Simulation summary

1. AlSb [F-43m], on the r2SCAN+rVV10 structure: TASK calculated least direct gap 3.04 eV; vs measured: smallest direct gap 2.3 eV (300 K)
2. Ba2InSbSe5 [Cmc21], on the r2SCAN+rVV10 structure: G₀W₀@r²SCAN, plus r²SCAN's shift by spin-orbit coupling calculated least direct gap 2.24 eV
3. chalcopyrite silver aluminum sulfide: PBE0 calculated least direct gap 3.85 eV; vs measured: band gap 3.13 eV (chalcopyrite)
4. sodium molybdate [Fd-3m]: PBE0 calculated least direct gap 6.94 eV; vs measured: optical gap 4.57 eV (absorption edge from [F(R)hv]^2 plot, UV-Vis diffuse reflectance)
5. Na2CdGe2S6 [Cc], r²SCAN-relaxed geometry: QSGW calculated least direct gap 4.67 eV
6. CuF [F-43m]: PBE0 calculated least direct gap 1.23 eV
7. BiVO2(SeO3)2 [P21/c]: HSEsol calculated least direct gap 3.81 eV
8. boron carbide [Cm]: revPBE calculated least direct gap 3.12 eV; vs measured: B4C (R-3m): band gap 2.09 eV (optical measurements)
9. KInS2 [C2/c], on the r2SCAN+rVV10 structure: GLLB-SC calculated least direct gap 4.19 eV
10. Pb3(B3O7)(NO3) [Pnma]: B3LYP calculated least direct gap 4.91 eV
11. Na6Si3OS8 [P21/c]: r²SCAN0 calculated least direct gap 5.78 eV
12. Ru2Ge3 [P-4c2], on the r2SCAN structure: B3LYP calculated least direct gap 1.22 eV; vs measured: band gap 0.34 eV (tetragonal high-temperature phase, high-temperature phase, gap derived from resistivity, resistivity vs temperature)